Simulation summary

Q: What does r2SCAN+U give for CuInO3 (Pnma)?
A: The formation enthalpy is -1.2 eV atom⁻¹.

Task: estimate the r2SCAN+U result for NiIn3O6 (P-1).
Answer: volume per atom 12 Å³/atom

Task: estimate the r2SCAN meta-GGA result for VCo3Be2 (Pmma).
Answer: volume per atom 10 Å³/atom

Q: What does r2SCAN meta-GGA give for V5B2As (I4/mcm)?
A: The volume per atom is 11 Å³/atom.

Q: What does r2SCAN+rVV10 give for Pd3InAs3 (Cmc21)?
A: The magnetic moment per atom is 0.0 μB per atom.

Task: estimate the r2SCAN meta-GGA result for Ti4O3N2 (C2).
Answer: theoretical density 4.88 g/cc, decomposition energy (negative if stable) 14 meV per atom, atomisation energy per atom 6.70 eV atom⁻¹ and density of states at the Fermi level 0.29 per eV per atom

Task: estimate the r2SCAN+rVV10 result for NiAs-type FeS.
Answer: elastic shear modulus 57 GPa and Young's modulus 145 GPa

Task: estimate the r2SCAN meta-GGA result for ZnTaN2 (P21/m).
Answer: volume per atom 13 Å³/atom